Simulation summary

## BaRhGa<sub>2</sub> [Cmcm]
r²SCAN results
mean Bader charge (Ba): 1.19 e
mean Bader charge (Rh): -1.10 e
mean Bader charge (Ga): -0.05 e

## gammaII-Li<sub>2</sub>MnSiO<sub>4</sub>
r2SCAN+U results
mean Bader charge (Li): 0.89 e
mean Bader charge (Mn): 1.49 e
mean Bader charge (Si): 3.30 e
mean Bader charge (O): -1.65 e

## Sn<sub>3</sub>P<sub>4</sub> [R-3m]
r2SCAN+rVV10 results
mean Bader charge (Sn): 0.79 e
mean Bader charge (P): -0.59 e

## ordered Cs<sub>0.5</sub>K<sub>0.5</sub>NaSe [P4mm]
r2SCAN+rVV10 results
mean Bader charge (Cs): 0.71 e
mean Bader charge (K): 0.81 e
mean Bader charge (Na): 0.81 e
mean Bader charge (Se): -1.57 e

## AgCrO4 [P21/c]
r²SCAN results
mean Bader charge (Ag): 0.90 e
mean Bader charge (Cr): 2.15 e
mean Bader charge (O): -0.76 e

## CrPd<sub>6</sub>Cu<sub>2</sub> [C2/m]
r²SCAN results
mean Bader charge (Cr): 1.02 e
mean Bader charge (Pd): -0.23 e
mean Bader charge (Cu): 0.19 e

## C<sub>10</sub>H<sub>8</sub>CuN<sub>2</sub>O<sub>6</sub>PV [P-1]
r2SCAN+rVV10 results
mean Bader charge (O): -1.28 e

## Hf<sub>5</sub>Sn<sub>3</sub> [P6<sub>3</sub>/mcm]
r²SCAN results
mean Bader charge (Hf): 1.03 e
mean Bader charge (Sn): -1.71 e

## CeCrP<sub>2</sub>N<sub>6</sub> [C2/c]
r²SCAN results
mean Bader charge (Ce): 2.20 e
mean Bader charge (Cr): 1.84 e
mean Bader charge (P): 3.60 e
mean Bader charge (N): -1.87 e

## SrLa2Bi9 [P4/mmm]
r2SCAN+rVV10 results
mean Bader charge (Sr): 1.35 e
mean Bader charge (La): 1.44 e
mean Bader charge (Bi): -0.47 e

## NaCaCuF6 [P-31c]
r²SCAN results
mean Bader charge (Na): 0.92 e
mean Bader charge (Ca): 1.69 e
mean Bader charge (Cu): 1.75 e
mean Bader charge (F): -0.73 e

## Ti<sub>2</sub>PdCuGa<sub>2</sub> [P-6m2]
r²SCAN results
mean Bader charge (Ti): 1.30 e
mean Bader charge (Pd): -1.27 e
mean Bader charge (Cu): -0.66 e
mean Bader charge (Ga): -0.33 e

## Ta<sub>4</sub>V<sub>2</sub>Au<sub>3</sub>C<sub>3</sub> [C2/c]
r²SCAN results
mean Bader charge (Ta): 1.62 e
mean Bader charge (V): 1.32 e
mean Bader charge (Au): -1.04 e
mean Bader charge (C): -2.00 e

## C<sub>18</sub>H<sub>16</sub>O<sub>4</sub> [P-1]
r2SCAN+rVV10 results
mean Bader charge (C): 0.21 e
mean Bader charge (H): 0.06 e
mean Bader charge (O): -1.18 e

## ReClF<sub>3</sub> [P-1]
r2SCAN+rVV10 results
mean Bader charge (Re): 2.13 e
mean Bader charge (Cl): -0.32 e
mean Bader charge (F): -0.61 e

## CaMn<sub>2</sub>Al<sub>9</sub> [P6/mmm]
r²SCAN results
mean Bader charge (Ca): 1.24 e
mean Bader charge (Mn): -1.97 e
mean Bader charge (Al): 0.30 e